Calculated properties

Compound; Space group; System; Theory; Isomer shift against NpAl2 (Np) [mm/s]
Ce2NpTaN6; P21/c; 237Np Mössbauer spectrum; DFT (r2SCAN); -56
Ba4NpPu3O12; R-3; recoil-free γ-ray resonance absorption by neptunium-237; DFT (r2SCAN); -10
K3Np2PuTe6; C2/m; 237Np Mössbauer spectrum; r²SCAN+rVV10; 24
Rb2HgNpCl6; R3; 237Np Mössbauer spectrum; DFT (r2SCAN); -5